First-principles data

DFT-r2SCAN run on AcPd2Al(10-14) surface (R-3m, no. 166) finished: workfunction = 3.25 eV
r2SCAN+rVV10 run on ThPtGaGe2(100) surface (I4mm, no. 107) finished: surface energy per unit area = 1.09 J m⁻²
r2SCAN+rVV10 run on PbCd2Br6 (R-3m) finished: crystallographic density Dx = 5.49 g/cm3, formation energy with respect to competing phases = 31 meV/atom, E_coh = 2.63 eV/atom
DFT-r2SCAN run on rock-salt VH(111) surface (Fm-3m, no. 225) finished: workfunction = 4.57 eV